crystal & symmetry & method & electronic DOS in a window of about ±0.2 eV centered on the Fermi energy [states/eV per atom] & Fermi-surface average of v_F [10⁵ m/s] & spin polarization near the Fermi level [%] & isotropic shear modulus μ (Hill approximation) [GPa] & Hill-averaged Young's modulus [GPa] & elastic tensor component C11 [GPa] & expt. \\
\hline
bcc Fe & Im-3m & DFT (r2SCAN) & 0.749 & 4.413 & -67.59 & 65.03 & 174.0 & 226.0 & shear modulus 82 GPa (α, 293 K), Young's modulus 210 GPa (welded), C11 234 GPa (single crystal, 300 K) \\